DFT results

GGA-PBEsol predicts that AlB2-type ScB2 in P6/mmm has a phonon-limited basal-plane resistivity at 300 K of 7.259 μΩ-cm, an e-ph resistivity at 300 K (I ∥ c) of 8.383 μΩ-cm, an electron-phonon interaction constant lambda of 0.296 and an electron mean free path at 300 K of 14.19 nm. As measured, ScB2 (P6/mmm) has a resistivity of 55 μΩ cm (293 K, approximate, read from a figure). HSE gives HfTa2WC4 in Pmm2 (remark: doubtful: it includes the strain energy of another functional's geometry) a formation energy of -0.6 eV atom⁻¹. GGA-PBEsol predicts that GaAsO3 in R3m, #160 has a static dielectric constant κ of 10. r²SCAN predicts that hcp In in P63/mmc has a c44 of -1.67 GPa. revPBE0 predicts that Cd4Zn2SeS3Te2 in C2, #5 (biaxially strained by -4.5% in the (001) plane) has a frequency of the lowest Γ-point optical mode (negative values denote imaginary frequencies) of 34.80 cm-1. r²SCAN gives V3Li in Cmmm (remark: doubtful) a resistivity ρ at 300 K of 45 μΩ-cm. HSE gives Zn5CdSe6 in P31m, #157 (remark: doubtful: it includes the strain energy of another functional's geometry) a mixing energy relative to CdSe and ZnSe in the P63mc structure of 5.165 meV/atom. r²SCAN+D3(BJ) gives P3S3O2 in I4/mmm, #139 a mass per unit volume of 3.254 g/cc, an avg. NN distance rNN of 2.092 angstrom, a unit cell dimension a of 3.428 angstrom, a lattice constant c of 38.41 angstrom and a first-shell ⟨d⟩ at the P site of 2.160 angstrom.